Compound; System; Theory; Remark; Infrared intensity per cell for polarization perpendicular to the surface [km/mol]
hydroxylated α-cristobalite SiO2(101) (single silanols, 4.9 OH/nm²); "band of the B-O stretch of OH bonded to B and Hf (mixed with the Si-O stretch of O bonded to B and Si; one mode per cell) at the reacting site after the step B-O-H* + HfCl4 → B-O-HfCl3* + HCl (earlier: BCl3 binds at O-H and loses Cl as HCl, then H2O replaces the grafted group's Cl with OH, releasing HCl (twice)), 1.6 nm² supercell"; r²SCAN+rVV10; "not checked against measurements; the product may have lower forms"; 0.7